Calculated properties

gaseous SiEt2Cl, name: chlorodiethylsilicon; r2SCAN-D4//ωB97X-D3(BJ) (remark: not checked against measurements); IP_vert 7.66 eV; adiabatic ionization energy 6.61 eV; vertical electron affinity EA_v 0.63 eV; anion vertical electron detachment energy (VEDE) 2.03 eV
ZnGaInO$_{4}$ (space group P2/m, No. 10), N–vacancy defect pair (NO–VZn), Ga and Zn ordered in rows, charge -2, spin 1/2, on the O site with 2 Ga and 2 Zn at a mean 2.03 Å, about Cs symmetry, nucleus: O with 2 Ga at 1.82 Å and 1 Zn at 2.15 Å, 3.09 Å from the atom with the most spin; PBEsol on HSE06 geometries; isotropic hyperfine interaction with the oxygen-17 nucleus -2.64 MHz; A$_{dip}$(¹⁷O) (A∥ = A$_{iso}$ + 2A_dip) -1.98 MHz; quadrupolar coupling constant χ of oxygen-17 -5.23 MHz; spin density integrated over the atom's Voronoi cell 0.011 electrons
alpha-Ta5Si3 (space group I4/mcm); rev-vdW-DF2; maximum phonon frequency without LO-TO splitting 471 1/cm; zero-point energy 0.041 eV atom⁻¹; S$_{vib}$ at 298 K per mole of formula units 229.0 J/(mol K)
solid W(C5H12N2S)(CO)5 (C5H12N2S has SMILES CN(C)C(=S)N(C)C), molecular crystal, space group P21/c, 4 formula units per primitive cell; rev-vdW-DF2; average length of the W–C bonds 2.029 Å; average length of the W–S bonds 2.588 Å; min. intermol. O-H dist. 2.43 Å; min. intermol. C-H dist. 2.80 Å; min. intermol. O-C dist. 3.12 Å; min. intermol. W-O dist. 4.14 Å
reaction HCOOH* + F* → HCOO* + HF* on Mo(110) precovered with 7.1 F per nm², 1.12 nm² cell; harmonic transition-state theory on r2SCAN+rVV10//rev-vdW-DF2 (remark: the same calculation in rev-vdW-DF2 missed its lab check on clean surfaces' barriers; the layer rearranges into a higher form than its reference, and a lower one may exist); log₁₀(k$_{1}$/s⁻¹), forward step, per site with θ = 1 for each adsorbed reactant, T = 200 °C 8.6; log₁₀(k$_{1}$/s⁻¹), forward step, per site with θ = 1 for each adsorbed reactant, T = 300 °C 9.3; log₁₀(k$_{1}$/s⁻¹), forward step, per site with θ = 1 for each adsorbed reactant, T = 400 °C 9.8
second intermediate in the aqueous cleavage of the Ge-O bond of GeCl2(OH)-OGeH3 (a cluster model of GeO2) by water, 3 further explicit waters, in pure water, associative path; at this point: adduct; ωB97M-V/SMD//B3LYP-D4; Wiberg bond order (WBO) of the germanium–oxygen bond to the leaving group 0.70; IAO net charge q(Ge) of the central atom 1.50 e; IAO atomic charge on the departing O atom -0.90 e
the gas-phase reaction BiH2(iBu) → BiH3 + Me2C=CH2; CCSD(T)//PBE0-D3(BJ) (remark: not checked against measurements); reaction enthalpy at 298 K 81.8 kJ/mol
non-crystalline SiO$_{2}$ with 4.1 surface OH groups per square nanometer, HfCl4 adsorbed on a full inhibitor layer of acetic acid (bound by AcOH + OH* → C2H3O2* + H2O; 3.4 per nm²), 1.45 nm² cell, gas at 10 Pa; transition-state theory on ωB97M-V//r2SCAN+rVV10 (remark: not checked against measurements; one patch of a glass that a learned potential made; the slab has a lower form; with estimated vibrations); log₁₀ of the equilibrium fractional surface coverage of the undissociated molecule at 250 °C, reactions excluded -0.2